Computed values

formula, space group, theory, incompressibility [GPa]
orthorhombic Tb-Pt-Ag compound TbPt4Ag, Cmmm, r²SCAN, 160
hexagonal Gd-Fe-Ni compound GdFeNi4, P-6m2, r²SCAN, 152